We ran EV93 on the (001) surface of Mn5Ga6 (space group Immm) (17.7 Å film) and found that its electron work function is 3.8 eV.

When Cd substituting for In in TiAuIn2 (space group P4/mmm) (1 in 16) is calculated with OFR2, the D(E) averaged from about 0.4 eV below to about 0.4 eV above E_F is 0.571 states/eV per atom.

When the neutral vanadium self-interstitial in Mo3VS6Se2 (space group Cm, no. 8) (24 atoms per supercell) is calculated with r2SCAN+rVV10 (remark: doubtful: the cells may differ in a second way, such as a distortion that only some of them made, so their differences needn't come from the stated change), the D(E) averaged from about 0.4 eV below to about 0.4 eV above E_F is 0.257 states/eV per atom.

We ran DFT (r2SCAN) on the (001) surface of Pt2Cu (space group Cmcm) (7.7 Å film) and found that its surface energy per unit area is 2.1 J/m².